hybrid DFT (HSE06) run on hexagonal Nb4ZnSnC2 in P-6m2, no. 187, lithium atom occupying a zinc lattice site, 1 of 4 replaced finished: D(E) averaged from about 0.4 eV below to about 0.4 eV above E_F = 0.377 states/eV per atom